{"formula": "non-crystalline SiO2 with 4.1 surface OH groups per square nanometer", "case": "reaction [C11H19O2]* + Hf(NMe2)4 → NMe2* + [C11H19O2]Hf(NMe2)3 (Hf(NMe2)4 = tetrakis(dimethylamido)hafnium) at a full inhibitor layer of 2,2,6,6-tetramethyl-3,5-heptanedione (enol) (bound by Hthd + OH* → C11H19O2* + H2O; 1.4 per nm²), 1.45 nm² surface unit cell, gas-phase pressure of 10 Pa", "xc": "transition-state theory on r2SCAN+rVV10", "remark": "not checked against measurements; a higher saddle may lie on the way; one patch of a glass that a learned potential made; the reference layer relaxed to a lower form; the slab has a lower form; with estimated vibrations", "log10 of the net rate per site in s⁻¹, ignoring competing reactions (150 °C)": -34.7, "log10 of the net rate per site in s⁻¹, ignoring competing reactions (250 °C)": -29.1, "log10 of the net rate per site in s⁻¹, ignoring competing reactions (350 °C)": -25.3}
{"formula": "non-crystalline HfO2 with 6.7 surface OH groups per square nanometer", "case": "reaction MoOF4 → MoOF3* + F*, 1.19 nm² surface unit cell, gas-phase pressure of 10 Pa", "xc": "transition-state theory on ωB97M-V//r2SCAN+rVV10", "remark": "r2SCAN+rVV10 missed its lab check on sticking probabilities; a higher saddle may lie on the way; includes a rearrangement of the surface; one patch of a glass that a learned potential made; other bonds change too; the adsorbed molecule has a nearly broken bond; the product can fall back, so it assumes a further step that takes 1 s", "log10 of the net rate per site in s⁻¹, ignoring competing reactions (150 °C)": -1.0, "log10 of the net rate per site in s⁻¹, ignoring competing reactions (250 °C)": -0.9, "log10 of the net rate per site in s⁻¹, ignoring competing reactions (350 °C)": -0.9, "log10 of the net rate per site in s⁻¹, ignoring competing reactions (450 °C)": -0.8}
{"formula": "non-crystalline Al2O3 with 7.2 surface OH groups per square nanometer", "case": "reaction CH3O3S* + H2 → MeSO3H + H* at a full inhibitor layer of methanesulfonic acid (bound by MeSO3H + OH* → CH3SO3* + H2O; 3.6 per nm²), 1.11 nm² surface unit cell, gas-phase pressure of 10 Pa", "xc": "transition-state theory on r2SCAN+rVV10", "remark": "this method missed its lab check on layers' densities and losses; a lower path may exist; one patch of a glass that a learned potential made; the loss may only thin the layer; the reference surface relaxed to a lower form; the slab has a lower form", "log10 of the net rate per site in s⁻¹, ignoring competing reactions (150 °C)": -24.9, "log10 of the net rate per site in s⁻¹, ignoring competing reactions (250 °C)": -18.7, "log10 of the net rate per site in s⁻¹, ignoring competing reactions (350 °C)": -14.7, "log10 of the net rate per site in s⁻¹, ignoring competing reactions (450 °C)": -12.1}
{"formula": "Ru (0001), bare", "case": "reaction Hf(NMe2)4 → C8H23HfN4* + H* (by C-H scission; Hf(NMe2)4 = tetrakis(dimethylamido)hafnium) at a full inhibitor layer of hexanethiol (bound by HexSH → C6H13S* + ½ H2; 5.7 per nm²), less one molecule per cell,, 1.57 nm² surface unit cell, gas-phase pressure of 10 Pa", "xc": "transition-state theory on rev-vdW-DF2//r2SCAN+rVV10", "remark": "not checked against measurements; from a constrained structure, not a true saddle; the final products' energy is unknown; with estimated vibrations", "log10 of the net rate per site in s⁻¹, ignoring competing reactions (150 °C)": -49.7, "log10 of the net rate per site in s⁻¹, ignoring competing reactions (250 °C)": -41.5, "log10 of the net rate per site in s⁻¹, ignoring competing reactions (350 °C)": -35.8}
{"formula": "W (110), bare", "case": "reaction HfCp(OMe)3 → Hf(C5H5)(OMe)2* + OMe* (HfCp(OMe)3 = (cyclopentadienyl)trimethoxohafnium) at a full inhibitor layer of bis(dimethylamino)dimethylsilane (bound by SiMe2(NMe2)2 → SiC4H12N* + C2H6N*; 1.3 per nm²), 1.48 nm² surface unit cell, gas-phase pressure of 10 Pa", "xc": "transition-state theory on optB88-vdW//r2SCAN+rVV10", "remark": "not checked against measurements; a spectator ligand has slipped on or left its metal; an unconfirmed saddle; the inhibitors move aside, over an unknown barrier; the product can fall back, so it assumes a further step that takes 1 s; with estimated vibrations", "log10 of the net rate per site in s⁻¹, ignoring competing reactions (150 °C)": -33.2, "log10 of the net rate per site in s⁻¹, ignoring competing reactions (250 °C)": -30.5, "log10 of the net rate per site in s⁻¹, ignoring competing reactions (350 °C)": -28.7}
{"formula": "Mo (110), bare", "case": "reaction [C4H9S]* + Ru(tmm)(CO)3 → [C4H9S]Ru(tmm)(CO)2* + CO (Ru(tmm)(CO)3 = tricarbonyl(trimethylenemethane)ruthenium) at a full inhibitor layer of butanethiol (bound by BuSH → C4H9S* + ½ H2; 5.9 per nm²), 1.54 nm² surface unit cell, gas-phase pressure of 10 Pa", "xc": "transition-state theory on optB88-vdW//r2SCAN+rVV10", "remark": "not checked against measurements; from a constrained structure, not a true saddle; other bonds change too; the final products' energy is unknown; with estimated vibrations", "log10 of the net rate per site in s⁻¹, ignoring competing reactions (150 °C)": -43.4, "log10 of the net rate per site in s⁻¹, ignoring competing reactions (250 °C)": -35.7, "log10 of the net rate per site in s⁻¹, ignoring competing reactions (350 °C)": -30.4}
{"formula": "a-WO3 surface (4.1 OH nm⁻²) representing the native oxide of tungsten", "case": "reaction O-H* + Ru(EtCp)2 → O-Ru(EtCp)* + EtCpH (Ru(EtCp)2 = bis(ethylcyclopentadienyl)ruthenium) at a full inhibitor layer of (dimethylamino)trimethylsilane (bound by SiMe3(NMe2) + H* → SiC3H9* + C2H7N; 2.7 per nm²), 1.46 nm² surface unit cell, gas-phase pressure of 10 Pa", "xc": "transition-state theory on rev-vdW-DF2//r2SCAN+rVV10", "remark": "not checked against measurements; a higher saddle may lie on the way; an unconfirmed saddle; one patch of a glass that a learned potential made; with estimated vibrations", "log10 of the net rate per site in s⁻¹, ignoring competing reactions (150 °C)": -38.0, "log10 of the net rate per site in s⁻¹, ignoring competing reactions (250 °C)": -30.9, "log10 of the net rate per site in s⁻¹, ignoring competing reactions (350 °C)": -26.1}
{"formula": "non-crystalline Si3N4 with 4.3 surface NH2 and 4.3 surface NH per square nanometer", "case": "reaction N-H* + MoCl5 → N-MoCl4* + HCl at a full inhibitor layer of acetic acid (bound by AcOH + NH2* → C2H3O2* + NH3; 4.3 per nm²), 1.16 nm² surface unit cell, gas-phase pressure of 10 Pa", "xc": "transition-state theory on HSE06-D3(BJ)//r2SCAN+rVV10", "remark": "not checked against measurements; a higher saddle may lie on the way; from a constrained structure, not a true saddle; its edge-sharing tetrahedra may be unusually reactive; one patch of a glass that a learned potential made; the by-product is still bonded; the slab has a lower form; with estimated vibrations", "log10 of the net rate per site in s⁻¹, ignoring competing reactions (250 °C)": 3.5, "log10 of the net rate per site in s⁻¹, ignoring competing reactions (400 °C)": 2.3, "log10 of the net rate per site in s⁻¹, ignoring competing reactions (550 °C)": 1.6}